[TM] IrPt, (001) film, about 8 Å thick: work function = 5.7 eV